Calculated properties

SOGGA11 predicts that ordered Ba₀.₅Sr₀.₅MnF₆ (R-3m) (remark: doubtful: it includes the strain energy of another functional's geometry) has a mixing enthalpy with respect to R-3m SrMnF₆ and R-3m BaMnF₆ of -2.112 meV atom⁻¹.